| Compound | System | Theory | Remark | Result |
|---|---|---|---|---|
| gaseous PtOCl | name: chlorooxoplatinum | ωB97M-V//ωB97X-D3(BJ) | not checked against measurements; a ground state's spin is unsure; spin-contaminated | vertical ionisation energy (VIE) 10.54 eV; adiabatic ionization potential 10.53 eV; vertical first electron affinity 3.03 eV; AEA 3.57 eV |
| gaseous NiOCl | name: chlorooxonickel | r²SCAN-D4//ωB97X-D3(BJ) | not checked against measurements | vertical ionisation energy (VIE) 11.03 eV; vertical first electron affinity 3.21 eV; AEA 3.18 eV; vertical photodetachment energy of the anion 3.29 eV |